According to r2SCAN meta-GGA, Mg5Rh6Sn [Cmmm] has a 4d-projected local density of states at the Fermi level per eV per rhodium atom of 0.45, a 5s-projected local density of states at the Fermi level per eV per tin atom of 0.044 and a 5p-projected local density of states at the Fermi level per eV per tin atom of 0.28.
According to r2SCAN meta-GGA, Sc5TiPd6 [Immm] has a 3d-projected local density of states at the Fermi level per eV per scandium atom of 0.80, a 3d-projected local density of states at the Fermi level per eV per titanium atom of 1.60 and a 4d-projected local density of states at the Fermi level per eV per palladium atom of 0.22.
At the r2SCAN meta-GGA level, ZrTi2Ru3 [P4/mmm] shows a 4d-projected local density of states at the Fermi level per eV per zirconium atom of 0.25, a 3d-projected local density of states at the Fermi level per eV per titanium atom of 0.25 and a 4d-projected local density of states at the Fermi level per eV per ruthenium atom of 0.13.
According to r2SCAN meta-GGA, La6RuIrAu2 [P2_1/c] has a 5d-projected local density of states at the Fermi level per eV per lanthanum atom of 0.92, a 4f-projected local density of states at the Fermi level per eV per lanthanum atom of 0.091, a 4d-projected local density of states at the Fermi level per eV per ruthenium atom of 0.21, a 5d-projected local density of states at the Fermi level per eV per iridium atom of 0.14 and a 5d-projected local density of states at the Fermi level per eV per gold atom of 0.044.
At the r2SCAN meta-GGA level, BaCa2LaCu [P4/mmm] shows a 5d-projected local density of states at the Fermi level per eV per barium atom of 1.42, a 3d-projected local density of states at the Fermi level per eV per calcium atom of 0.69, a 5d-projected local density of states at the Fermi level per eV per lanthanum atom of 1.49, a 4f-projected local density of states at the Fermi level per eV per lanthanum atom of 0.15 and a 3d-projected local density of states at the Fermi level per eV per copper atom of 0.075.
According to r2SCAN meta-GGA, BaRhZn4 [Pmma] has a 5d-projected local density of states at the Fermi level per eV per barium atom of 0.77, a 4d-projected local density of states at the Fermi level per eV per rhodium atom of 0.47 and a 3d-projected local density of states at the Fermi level per eV per zinc atom of 0.009.
According to r2SCAN meta-GGA, Mn2Co2RhPtAl2 [P-4m2] has a 3d-projected local density of states at the Fermi level per eV per manganese atom of 0.35, a 3d-projected local density of states at the Fermi level per eV per cobalt atom of 0.31, a 4d-projected local density of states at the Fermi level per eV per rhodium atom of 0.31, a 5d-projected local density of states at the Fermi level per eV per platinum atom of 0.12 and a 3p-projected local density of states at the Fermi level per eV per aluminum atom of 0.17.
According to r2SCAN meta-GGA, K2ScTe3O12 [R-3m] has a 3d-projected local density of states at the Fermi level per eV per scandium atom of 0.047, a 5s-projected local density of states at the Fermi level per eV per tellurium atom of 0.001, a 5p-projected local density of states at the Fermi level per eV per tellurium atom of 0.008 and a 2p-projected local density of states at the Fermi level per eV per oxygen atom of 0.43.
According to r2SCAN meta-GGA, YMn2Si2 [I4/mmm] has a 4d-projected local density of states at the Fermi level per eV per yttrium atom of 0.32, a 3d-projected local density of states at the Fermi level per eV per manganese atom of 0.59 and a 3p-projected local density of states at the Fermi level per eV per silicon atom of 0.10.
At the r2SCAN meta-GGA level, Ti2AuIn [P4/mmm] shows a 3d-projected local density of states at the Fermi level per eV per titanium atom of 0.84, a 5d-projected local density of states at the Fermi level per eV per gold atom of 0.11, a 5s-projected local density of states at the Fermi level per eV per indium atom of 0.007 and a 5p-projected local density of states at the Fermi level per eV per indium atom of 0.25.
At the r2SCAN meta-GGA level, ZrIrPtCu [Pmmm] shows a 4d-projected local density of states at the Fermi level per eV per zirconium atom of 0.26, a 5d-projected local density of states at the Fermi level per eV per iridium atom of 0.13, a 5d-projected local density of states at the Fermi level per eV per platinum atom of 0.084 and a 3d-projected local density of states at the Fermi level per eV per copper atom of 0.10.
At the r2SCAN meta-GGA level, Ni10GeB3 [Fm-3m] shows a 3d-projected local density of states at the Fermi level per eV per nickel atom of 0.38, a 4s-projected local density of states at the Fermi level per eV per germanium atom of 0.030, a 4p-projected local density of states at the Fermi level per eV per germanium atom of 0.18 and a 2p-projected local density of states at the Fermi level per eV per boron atom of 0.085.
At the r2SCAN meta-GGA level, ZrPdP [Pnma] shows a 4d-projected local density of states at the Fermi level per eV per zirconium atom of 0.85, a 4d-projected local density of states at the Fermi level per eV per palladium atom of 0.25 and a 3p-projected local density of states at the Fermi level per eV per phosphorus atom of 0.14.
According to r2SCAN meta-GGA, TaAu5 [C2/m] has a 5d-projected local density of states at the Fermi level per eV per tantalum atom of 1.25 and a 5d-projected local density of states at the Fermi level per eV per gold atom of 0.10.
At the r2SCAN+rVV10 level, La2NiP [Cmcm] shows a 5d-projected local density of states at the Fermi level per eV per lanthanum atom of 0.63, a 4f-projected local density of states at the Fermi level per eV per lanthanum atom of 0.051, a 3d-projected local density of states at the Fermi level per eV per nickel atom of 0.47 and a 3p-projected local density of states at the Fermi level per eV per phosphorus atom of 0.049.
At the r2SCAN+rVV10 level, Ba8Pd2As [P-1] shows a 5d-projected local density of states at the Fermi level per eV per barium atom of 0.57, a 4d-projected local density of states at the Fermi level per eV per palladium atom of 0.060, a 4s-projected local density of states at the Fermi level per eV per arsenic atom of 0.015 and a 4p-projected local density of states at the Fermi level per eV per arsenic atom of 0.25.
At the r2SCAN meta-GGA level, MgAl2Si2 [P-3m1] shows a 3p-projected local density of states at the Fermi level per eV per aluminum atom of 0.052 and a 3p-projected local density of states at the Fermi level per eV per silicon atom of 0.16.
According to r2SCAN meta-GGA, V2Zn3 [I4/mmm] has a 3d-projected local density of states at the Fermi level per eV per vanadium atom of 0.66 and a 3d-projected local density of states at the Fermi level per eV per zinc atom of 0.007.
At the r2SCAN meta-GGA level, La2AgAu3Ge4 [P-4m2] shows a 5d-projected local density of states at the Fermi level per eV per lanthanum atom of 0.43, a 4f-projected local density of states at the Fermi level per eV per lanthanum atom of 0.087, a 4d-projected local density of states at the Fermi level per eV per silver atom of 0.070, a 5d-projected local density of states at the Fermi level per eV per gold atom of 0.095, a 4s-projected local density of states at the Fermi level per eV per germanium atom of 0.030 and a 4p-projected local density of states at the Fermi level per eV per germanium atom of 0.29.
According to r2SCAN meta-GGA, Zn12InAl6 [R-3m] has a 3d-projected local density of states at the Fermi level per eV per zinc atom of 0.011, a 5s-projected local density of states at the Fermi level per eV per indium atom of 0.076, a 5p-projected local density of states at the Fermi level per eV per indium atom of 0.75 and a 3p-projected local density of states at the Fermi level per eV per aluminum atom of 0.36.
At the r2SCAN meta-GGA level, ScPd2Au [Pmmn] shows a 3d-projected local density of states at the Fermi level per eV per scandium atom of 0.55, a 4d-projected local density of states at the Fermi level per eV per palladium atom of 0.15 and a 5d-projected local density of states at the Fermi level per eV per gold atom of 0.089.
According to r2SCAN+rVV10, Sr3Au4As2 [C2/m] has a 4d-projected local density of states at the Fermi level per eV per strontium atom of 0.15, a 5d-projected local density of states at the Fermi level per eV per gold atom of 0.061, a 4s-projected local density of states at the Fermi level per eV per arsenic atom of 0.017 and a 4p-projected local density of states at the Fermi level per eV per arsenic atom of 0.26.
At the r2SCAN+rVV10 level, NiMnSe2 [P4/mmm] shows a 3d-projected local density of states at the Fermi level per eV per nickel atom of 0.20, a 3d-projected local density of states at the Fermi level per eV per manganese atom of 0.048 and a 4p-projected local density of states at the Fermi level per eV per selenium atom of 0.077.
According to r2SCAN+rVV10, Ti3Te5 [P-1] has a 3d-projected local density of states at the Fermi level per eV per titanium atom of 1.04, a 5s-projected local density of states at the Fermi level per eV per tellurium atom of 0.006 and a 5p-projected local density of states at the Fermi level per eV per tellurium atom of 0.11.
At the r2SCAN meta-GGA level, Pa9O2N14 [P-3] shows a 6d-projected local density of states at the Fermi level per eV per protactinium atom of 0.061, a 5f-projected local density of states at the Fermi level per eV per protactinium atom of 0.30, a 2p-projected local density of states at the Fermi level per eV per oxygen atom of 0.072 and a 2p-projected local density of states at the Fermi level per eV per nitrogen atom of 0.55.
At the r2SCAN meta-GGA level, ordered In0.7Ga0.3 [P-1] shows a 5s-projected local density of states at the Fermi level per eV per indium atom of 0.083, a 5p-projected local density of states at the Fermi level per eV per indium atom of 0.27, a 4s-projected local density of states at the Fermi level per eV per gallium atom of 0.079 and a 4p-projected local density of states at the Fermi level per eV per gallium atom of 0.28.
At the r2SCAN meta-GGA level, ZrCo2B2 [I4/mmm] shows a 4d-projected local density of states at the Fermi level per eV per zirconium atom of 0.41, a 3d-projected local density of states at the Fermi level per eV per cobalt atom of 0.45 and a 2p-projected local density of states at the Fermi level per eV per boron atom of 0.12.
According to r2SCAN meta-GGA, RhAs4 [P21/c] has a 4d-projected local density of states at the Fermi level per eV per rhodium atom of 0.29, a 4s-projected local density of states at the Fermi level per eV per arsenic atom of 0.037 and a 4p-projected local density of states at the Fermi level per eV per arsenic atom of 0.12.
According to r2SCAN meta-GGA, ScMg2Ag3 [P4/mmm] has a 3d-projected local density of states at the Fermi level per eV per scandium atom of 1.13 and a 4d-projected local density of states at the Fermi level per eV per silver atom of 0.043.
According to r2SCAN meta-GGA, Ni2ZnAl2 [P-3m1] has a 3d-projected local density of states at the Fermi level per eV per nickel atom of 0.40, a 3d-projected local density of states at the Fermi level per eV per zinc atom of 0.019 and a 3p-projected local density of states at the Fermi level per eV per aluminum atom of 0.35.
According to r2SCAN meta-GGA, Ti2Ga3 [P4/m] has a 3d-projected local density of states at the Fermi level per eV per titanium atom of 0.98, a 4s-projected local density of states at the Fermi level per eV per gallium atom of 0.025 and a 4p-projected local density of states at the Fermi level per eV per gallium atom of 0.15.
According to r2SCAN meta-GGA, HfTiMoRh [P4mm] has a 5d-projected local density of states at the Fermi level per eV per hafnium atom of 0.43, a 3d-projected local density of states at the Fermi level per eV per titanium atom of 0.67, a 4d-projected local density of states at the Fermi level per eV per molybdenum atom of 1.12 and a 4d-projected local density of states at the Fermi level per eV per rhodium atom of 0.49.